Simulation summary

* CuMgNiSc (space group F-43m): BLYP density of states within about 0.2 eV of the Fermi level 0.711 states/eV per atom, mean Fermi velocity 5.087 10⁵ m/s
* YMnGe, (001) film, about 14 Å thick (on the ordered crystal's own axes): LDA density of states within about 0.2 eV of the Fermi level 0.610 states/eV per atom, spin polarisation near the Fermi level -47.02 %, largest spin moment on one atom 2.320 μB
* Ba2Pt6SiAs (space group R-3m): PBEsol density of states within about 0.2 eV of the Fermi level 0.409 states/eV per atom, shear modulus (Hill average) 34.13 GPa, Young's modulus (Hill average) 93.96 GPa, elastic constant C11 194.2 GPa, elastic constant C12 101.3 GPa, elastic constant C13 94.97 GPa
* Au3Lu (space group Pmmn), (100) facet, 9.8 Å film: PBEsol (remark: doubtful) density of states within about 0.2 eV of the Fermi level 0.390 states/eV per atom
* YbNiGa (space group Pnma), (001) surface, 3.7 Å film: PBEsol density of states within about 0.2 eV of the Fermi level 2.363 states/eV per atom
* SrMg2Au4Al (space group R-3m): HSE06 density of states within about 0.2 eV of the Fermi level 0.350 states/eV per atom
* PtGeSb (space group P21/c), (001) surface, 5.8 Å film: r2SCAN density of states within about 0.2 eV of the Fermi level 0.212 states/eV per atom
* CuTe3TiTl (space group P21/m), (010) facet, 5.8 Å film: r2SCAN+SOC density of states within about 0.2 eV of the Fermi level 0.531 states/eV per atom
* MgNbCo2 (space group P4/mmm), (110) surface, 4.3 Å film: HSE06 density of states within about 0.2 eV of the Fermi level 0.560 states/eV per atom, spin polarisation near the Fermi level -14.16 %, largest spin moment on one atom 1.574 μB
* F2NiPt (space group R-3m): HSE06 density of states within about 0.2 eV of the Fermi level 0.134 states/eV per atom, spin polarisation near the Fermi level -14.16 %, largest spin moment on one atom 1.758 μB
* Mg2Ge (space group P-62m), (10-10) surface, 12.3 Å film: MS-B86bl density of states within about 0.2 eV of the Fermi level 0.243 states/eV per atom
* ScHf2Si2 (space group P4/mbm): PBEsol density of states within about 0.2 eV of the Fermi level 0.980 states/eV per atom, shear modulus (Hill average) 86.60 GPa, Young's modulus (Hill average) 213.3 GPa, elastic constant C11 251.2 GPa, elastic constant C12 65.34 GPa, elastic constant C13 95.93 GPa
* titanium(IV) telluride (space group R-3m), two-dimensional (2D) nanosheet, 4 layers: rVV10 density of states within about 0.2 eV of the Fermi level 0.505 states/eV per atom
* AlC2Nb4Si (space group P-6m2), (11-20) facet, 6.3 Å film: PBEsol density of states within about 0.2 eV of the Fermi level 0.644 states/eV per atom
* Fe3RuY2 (space group P63/mmc), (10-10) facet, 4.4 Å film: HSE06 density of states within about 0.2 eV of the Fermi level 0.465 states/eV per atom, spin polarisation near the Fermi level 2.50 %, largest spin moment on one atom 3.148 μB
* HfMoSe10Sn3 (space group Cm), two-dimensional (2D) nanosheet, 2 layers: vdW-DF-cx density of states within about 0.2 eV of the Fermi level 0.303 states/eV per atom
* NiPd3 (space group I4/mmm), (100) facet, 3.8 Å film: PBEsol+SOC density of states within about 0.2 eV of the Fermi level 1.744 states/eV per atom, largest spin moment on one atom 0.974 μB, largest orbital moment on one atom, in size 0.076 μB
* B4ScV, (11-20)-oriented film, about 8 Å thick, with Lu for the outermost Sc: r2SCAN density of states within about 0.2 eV of the Fermi level 0.299 states/eV per atom
* InSbSn (space group P3m1): HISS+SOC density of states within about 0.2 eV of the Fermi level 0.327 states/eV per atom, mean Fermi velocity 9.599 10⁵ m/s
* Al2Au2LaZn (space group P-3m1), (11-20) facet, 8.8 Å film: PBEsol (remark: doubtful) density of states within about 0.2 eV of the Fermi level 0.579 states/eV per atom
* CHf2In2Ti4 (space group I4/mmm), (101) facet, 14.7 Å film: PBEsol density of states within about 0.2 eV of the Fermi level 1.128 states/eV per atom
* C40 tantalum disilicide, (11-20) facet, 10.3 Å film: LDA density of states within about 0.2 eV of the Fermi level 0.476 states/eV per atom
* CaCo2PSi (space group I4mm), (100) facet, 5.7 Å film: v2-sregTM density of states within about 0.2 eV of the Fermi level 0.650 states/eV per atom
* RhBi2 (space group P21/c), (001) surface, 6.2 Å film: PBEsol density of states within about 0.2 eV of the Fermi level 0.433 states/eV per atom